compound	space group	case	functional	RPBE band gap [eV]
Rh2CuSi	Fm-3m	compare: mixture	RPBE	0.00
SrCuSb	P6_3/mmc	compare: mixture	RPBE	0.00